Computed values

formula & space group & case & functional & result \\
\hline
AgAuCuSn & P3m1 & - & LDA & DOS near E$_{F}$ (about ±0.2 eV) 0.395 states/eV per atom; ⟨v$_{F}$⟩ 8.954 10⁵ m/s \\
WTaSSe$_{3}$ & P3m1 & -4.5% uniaxial strain parallel to [11$\bar{2}$0] & optB88-vdW & DOS near E$_{F}$ (about ±0.2 eV) 0.495 states/eV per atom \\
In2CTe & R3m & +1.5% biaxial strain in the (0001) plane, other dimensions held & PBEsol & DOS near E$_{F}$ (about ±0.2 eV) 0.019 states/eV per atom; E$_{strain}$ 4.678 meV atom⁻¹; mean biaxial stress (tension positive) 2.062 GPa \\
CoAg$_{2}$GeO$_{4}$ & P$\bar{3}$m1 & biaxially strained by +2% in the (10$\bar{1}$0) plane & PBE+D3(BJ) & DOS near E$_{F}$ (about ±0.2 eV) 0.318 states/eV per atom; E$_{strain}$ 4.452 meV atom⁻¹; mean biaxial stress (tension positive) 2.892 GPa \\